compound & space group & theory & result \\
\hline
tetragonal intermetallic Sc$_3$Cu$_2$ & P4/mbm, #127 & r2SCAN meta-GGA & bare intraband plasma frequency ħω_p 2.59 eV; smallest principal value of unscreened ħω_p 2.30 eV; energy of the lowest plasmon mode 13.03 eV; −ε′/ε″ (633 nm) 0.73; solar absorptance at zero transmittance 39 %; daylight transmission at 10 nm thickness 46 % \\
BaNiAl6 & P4/mmm & r2SCAN meta-GGA & bare intraband plasma frequency ħω_p 4.56 eV; smallest principal value of unscreened ħω_p 3.35 eV; energy of the lowest plasmon mode 12.74 eV; solar absorptance at zero transmittance 42 %; daylight transmission at 10 nm thickness 21 %; hyperbolic window width 0.00 eV \\
orthorhombic calcium palladium zinc silicide (CaPdZn$_2$Si) & Imm2, #44 & r2SCAN meta-GGA & bare intraband plasma frequency ħω_p 5.71 eV; smallest principal value of unscreened ħω_p 5.13 eV; energy of the lowest plasmon mode 13.57 eV; −ε′/ε″ (633 nm) 0.73; solar absorptance at zero transmittance 34 %; daylight transmission at 10 nm thickness 35 % \\
tetragonal intermetallic MgRhAu$_2$ & P4/mmm, #123 & r2SCAN meta-GGA & bare intraband plasma frequency ħω_p 5.40 eV; −ε′/ε″ (633 nm) 0.17; solar absorptance at zero transmittance 36 %; daylight transmission at 10 nm thickness 26 %; hyperbolic window width 0.00 eV; mean ε2 over 800–2500 nm (interband only, no Drude term) 32 \\
monoclinic hafnium selenide (Hf$_2$Se$_3$) & C2/m, #12 & r2SCAN meta-GGA & bare intraband plasma frequency ħω_p 4.04 eV; smallest principal value of unscreened ħω_p 3.18 eV; energy of the lowest plasmon mode 19.95 eV; −ε′/ε″ (633 nm) 0.13; solar absorptance at zero transmittance 54 %; daylight transmission at 10 nm thickness 63 % \\
SrLa4Sb5 & Immm & r2SCAN+rVV10 & bare intraband plasma frequency ħω_p 2.20 eV; smallest principal value of unscreened ħω_p 1.83 eV; energy of the lowest plasmon mode 9.55 eV; solar absorptance at zero transmittance 65 %; daylight transmission at 10 nm thickness 50 %; hyperbolic window width 0.00 eV \\
orthorhombic intermetallic Pd$_3$Au$_4$Zn$_4$ & Immm, #71 & r2SCAN meta-GGA & bare intraband plasma frequency ħω_p 6.79 eV; smallest principal value of unscreened ħω_p 6.55 eV; −ε′/ε″ (633 nm) 1.5; solar absorptance at zero transmittance 25 %; daylight transmission at 10 nm thickness 42 %; hyperbolic window width 0.00 eV \\
orthorhombic intermetallic Sc$_2$Ni$_4$Al$_3$ & Cmce, #64 & r2SCAN meta-GGA & bare intraband plasma frequency ħω_p 3.57 eV; smallest principal value of unscreened ħω_p 3.02 eV; energy of the lowest plasmon mode 15.13 eV; −ε′/ε″ (633 nm) 0.30; solar absorptance at zero transmittance 38 %; daylight transmission at 10 nm thickness 29 % \\
CaGe3 & R-3m & r2SCAN meta-GGA & bare intraband plasma frequency ħω_p 5.54 eV; smallest principal value of unscreened ħω_p 4.10 eV; energy of the lowest plasmon mode 14.92 eV; −ε′/ε″ (633 nm) 0.79; solar absorptance at zero transmittance 27 %; daylight transmission at 10 nm thickness 20 % \\
cubic intermetallic LaYPdAu & F$\bar{4}$3m, #216 & r2SCAN meta-GGA & bare intraband plasma frequency ħω_p 5.12 eV; energy of the lowest plasmon mode 10.42 eV; solar absorptance at zero transmittance 42 %; daylight transmission at 10 nm thickness 40 %; mean ε2 over 800–2500 nm (interband only, no Drude term) 18 \\
GdB12 & Fm-3m & r2SCAN meta-GGA & bare intraband plasma frequency ħω_p 4.67 eV; energy of the lowest plasmon mode 1.49 eV; extent of the optically clear region above the plasmon energy 0.00 eV; solar absorptance at zero transmittance 53 %; daylight transmission at 10 nm thickness 44 %; mean ε2 over 800–2500 nm (interband only, no Drude term) 11 \\
orthorhombic yttrium zirconium nitride (YZr$_4$N$_6$) & Cmcm, #63 & r2SCAN meta-GGA & bare intraband plasma frequency ħω_p 2.82 eV; smallest principal value of unscreened ħω_p 1.39 eV; energy of the lowest plasmon mode 1.42 eV; interband transition threshold 0.51 eV; extent of the optically clear region above the plasmon energy 0.10 eV; solar absorptance at zero transmittance 66 % \\
Li3Au3In2 & R3m & r2SCAN meta-GGA & bare intraband plasma frequency ħω_p 6.48 eV; smallest principal value of unscreened ħω_p 5.66 eV; energy of the lowest plasmon mode 8.58 eV; −ε′/ε″ (633 nm) 0.79; solar absorptance at zero transmittance 24 %; daylight transmission at 10 nm thickness 28 % \\
trigonal intermetallic Ta$_3$Cr$_8$Al & P3m1, #156 & r2SCAN meta-GGA & bare intraband plasma frequency ħω_p 2.87 eV; smallest principal value of unscreened ħω_p 2.45 eV; energy of the lowest plasmon mode 21.30 eV; solar absorptance at zero transmittance 38 %; daylight transmission at 10 nm thickness 11 %; hyperbolic window width 0.00 eV \\
monoclinic Zr$_6$P$_2$N & C2/m, #12 & r2SCAN meta-GGA & bare intraband plasma frequency ħω_p 2.92 eV; smallest principal value of unscreened ħω_p 2.09 eV; energy of the lowest plasmon mode 17.97 eV; solar absorptance at zero transmittance 46 %; daylight transmission at 10 nm thickness 23 %; hyperbolic window width 0.00 eV \\
rhombohedral lanthanum rhodium boride (LaRh$_{12}$B$_6$) & R$\bar{3}$m, #166 & r2SCAN meta-GGA & bare intraband plasma frequency ħω_p 3.20 eV; smallest principal value of unscreened ħω_p 3.05 eV; energy of the lowest plasmon mode 10.64 eV; −ε′/ε″ (633 nm) 0.08; solar absorptance at zero transmittance 38 %; daylight transmission at 10 nm thickness 19 % \\